First-principles data

BLYP predicts that Ni₃Ag (Pm3̄m) has a calculated band-gap energy of 0.00 eV. HSE06+D3 predicts that C6H4F8N2O6 (P-1) (at 2 GPa) has a calculated band-gap energy of 6.24 eV. r2SCAN+D3(BJ) predicts that HfZr₂PtSe₈ (Pm) has a calculated band-gap energy of 0.74 eV. optB88-vdW gives W3Si2 (P4/mbm) a calculated band-gap energy of 0.00 eV. r2SCAN gives Ga₄NP₂Sb (Pmm2) a calculated band-gap energy of 0.00 eV. evGW@r2SCAN gives In2Ga2B4AsP7 (P1) (P1 order with 17% unlike pairs) (remark: doubtful: a label or description may not fit the structure that was computed) a calculated band-gap energy of 1.03 eV. TASK gives CsRb₃Rh₂Sb₄ (Amm2) a calculated band-gap energy of 0.00 eV. HSEsol gives KNaSr₂Cl₆ (R3) (ε_[112̄0] = +0.75%, uniaxial) a calculated band-gap energy of 6.51 eV.